Simulation summary

compound & space group & system & theory & remark & result \\
\hline
Ta8Ag & I4/mmm & indium dopant on a silver site (In_{Ag}), 1 in 5 & HISS & - & DOS near E_F (about ±0.4 eV) 0.655 states/eV per atom \\
Mo4Pd5Pt3 & C2 & - & vdW-DF-C09 & - & DOS near E_F (about ±0.4 eV) 0.654 states/eV per atom \\
VIrAl2 & Fm-3m & Pt substituting for Ir, 1 in 8 & DFT-r2SCAN & - & DOS near E_F (about ±0.4 eV) 0.383 states/eV per atom; spin polarization P close to the Fermi level 45.67 %; net spin magnetic moment per cell 22.92 μB; highest spin moment of any atom 2.394 μB \\
V2PdCu & P4/mmm & Zn substituting for Cu, 1 in 8 & DFT-HSE06 & - & DOS near E_F (about ±0.4 eV) 0.627 states/eV per atom \\
TaVMoRu & P4mm & neutral vanadium antisite on the ruthenium site, 32-atom cell & DFT-PBEsol & - & DOS near E_F (about ±0.4 eV) 0.616 states/eV per atom \\
BaPd6Sb4 & P-6m2 & tin dopant on an antimony site (Sn_{Sb}) (9-fold site), 1 in 12 & DFT-r2SCAN & - & DOS near E_F (about ±0.4 eV) 0.468 states/eV per atom \\
Ta2V3Co & R-3m & neutral interstitial nitrogen (N_{i}), 24-atom cell & HISS & - & DOS near E_F (about ±0.4 eV) 0.551 states/eV per atom \\
Cu3SbTe4 & I-42m & Zn substituting for Cu (site 2 of 2), 1 in 12 & rev-vdW-DF2 & - & DOS near E_F (about ±0.4 eV) 0.408 states/eV per atom \\
ScRhCoIn & F-43m & - & DFT-HSE06 & - & DOS near E_F (about ±0.4 eV) 0.208 states/eV per atom \\
Cu2C3S3 & P-1 & ruthenium dopant on a copper site (Ru_{Cu}) (site 2 of 3), 12.5% Ru & OFR2 & - & DOS near E_F (about ±0.4 eV) 0.310 states/eV per atom \\
Fe4CoNi11 & C2/m & neutral Fe vacancy (next to 1 Co and 11 Ni), 48-atom cell & DFT-r2SCAN & - & DOS near E_F (about ±0.4 eV) 0.558 states/eV per atom; spin polarization P close to the Fermi level -52.52 %; net spin magnetic moment per cell 62.12 μB; highest spin moment of any atom 3.174 μB \\
Ir2NiRu5Cu4 & Cm & - & DFT-r2SCAN & - & DOS near E_F (about ±0.4 eV) 0.939 states/eV per atom \\
LaNiGa3 & I4mm & Sn substituting for Ga (6-fold site), 1 in 15 & TM & - & DOS near E_F (about ±0.4 eV) 0.464 states/eV per atom \\
Y2Pd6B & P4/mmm & - & DFT-r2SCAN & - & DOS near E_F (about ±0.4 eV) 0.349 states/eV per atom \\
ZnMnAsO & P4/nmm & - & DFT-PBEsol & doubtful & DOS near E_F (about ±0.4 eV) 0.372 states/eV per atom \\
Ca2Mg5As3N2 & I4/mmm & - & DFT-HSE06 & - & DOS near E_F (about ±0.4 eV) 0.420 states/eV per atom \\
La4PdAg3 & Pmm2 & - & DFT-r2SCAN & - & DOS near E_F (about ±0.4 eV) 0.929 states/eV per atom \\
TaZnAl2 & P4/mmm & - & DFT-HSE06 & - & DOS near E_F (about ±0.4 eV) 0.321 states/eV per atom \\
Ir4Rh5 & I4/mmm & - & r²SCAN+D3(BJ)-ATM & - & DOS near E_F (about ±0.4 eV) 1.083 states/eV per atom \\
NiV2Se6 & C2/m & hafnium dopant on a vanadium site (Hf_{V}), 1 in 6 & HSE06+D3(BJ) & - & DOS near E_F (about ±0.4 eV) 0.151 states/eV per atom \\
ordered Hf2Sn0.5Ge0.5 & P4/mcc & aluminum dopant on a germanium site (Al_{Ge}), 12.5% Al & DFT-PBEsol & - & DOS near E_F (about ±0.4 eV) 0.530 states/eV per atom \\
Mg5In & Cmmm & neutral indium antisite on the magnesium site (In_{Mg}) (site 3 of 3), 36-atom cell & DFT (LDA) & - & DOS near E_F (about ±0.4 eV) 0.405 states/eV per atom \\
InCoSb & F-43m & Ir substituting for Co, 1 in 8 & GAM & - & DOS near E_F (about ±0.4 eV) 0.751 states/eV per atom \\
Fe3Ge & Pm-3m & Ru substituting for Ge, 1 in 8 & DFT-r2SCAN & - & DOS near E_F (about ±0.4 eV) 0.576 states/eV per atom; spin polarization P close to the Fermi level -20.13 %; highest spin moment of any atom 2.752 μB \\
Sr2Au4Ge3Sb & C222 & Ca substituting for Sr, 1 in 6 & DFT-HSE06 & - & DOS near E_F (about ±0.4 eV) 0.314 states/eV per atom \\
YPdGa2 & Cmcm & neutral palladium antisite on the yttrium site (Pd_{Y}), 32-atom cell & DFT-HSE06 & - & DOS near E_F (about ±0.4 eV) 0.361 states/eV per atom \\
Y4AsPSe2 & P2/m & tellurium dopant on a phosphorus site (Te_{P}), 1 in 4 & DFT-HSE06 & - & DOS near E_F (about ±0.4 eV) 0.283 states/eV per atom \\
Ta3NbIr5 & Imm2 & - & DFT (LDA) & doubtful: the cells may differ in a second way, such as a distortion that only some of them made, so their differences needn't come from the stated change & DOS near E_F (about ±0.4 eV) 0.593 states/eV per atom \\
Co2WSi2 & I4/mmm & - & DFT-r2SCAN & - & DOS near E_F (about ±0.4 eV) 0.648 states/eV per atom \\
TiV27Co4 & I4/mmm & - & optB88-vdW & - & DOS near E_F (about ±0.4 eV) 1.363 states/eV per atom \\
MgYHgIn & Imm2 & - & DFT-r2SCAN & - & DOS near E_F (about ±0.4 eV) 0.305 states/eV per atom \\
Cu3AsS2Se2 & Fmm2 & W substituting for As, 1 in 4 & DFT (LDA) & - & DOS near E_F (about ±0.4 eV) 0.283 states/eV per atom \\